Calculated properties

[r²SCAN on r²SCAN+rVV10 geometries] a-SiCN:H (39 at.% H, Si36N22C28H54), reaction Si-H + HF → Si-F + H2 of one molecule with one Si-H bond, one representative site: d(Si–H) = 1.5 Å, attacked Si neighbors 1 H + 1 N + 2 C, leaving H neighbors 1 Si (remark: the same calculation in r2SCAN+rVV10 missed its lab check on reaction energies; the glass is a bond-switching model): reaction energy ΔE (from the isolated molecule and bare glass, byproduct released as gas, negative if favorable) = -1.53 eV